Computed values

formula, case, functional, remark, BE(Cl 2p3/2) relative to E_vac of the surface prior to adsorption (single-line experimental calibration) [eV]
hydroxylated cubic bixbyite Y2O3(111) (3.1 bridging OH/nm²), "Cl atom (bonded to 3 Y of the surface) of reacted HfCl4 (split into Cl3Hf (on O and Y) and Cl (on Y)), 0.52 nm⁻² coverage", r²SCAN ΔSCF on r²SCAN+rVV10 geometries, "its lab check passed, but had no case like this; other products may be lower", 202.03